When In<sub>5</sub>SnSb<sub>2</sub>AsTe in P1 is calculated with PBEsol+D3 (remark: doubtful: it includes the strain energy of another functional's geometry), the energy of mixing from In5SnSb3Te and In5SnAs3Te in the P1 structure is 2.139 meV/atom. We ran BEEF-vdW on In<sub>5</sub>SnSbAs<sub>2</sub>Te in P1 (remark: doubtful: it includes the strain energy of another functional's geometry) and found that its energy of mixing from In5SnSb3Te and In5SnAs3Te in the P1 structure is 2.615 meV/atom.